First-principles data

TiNaKF6 in P4/nmm, ion: Na, by: interstitial by the learned potential PET-MAD (on structures that it relaxed and DFT didn't) -> MLIP-predicted E_m(Na_i) 0.54 eV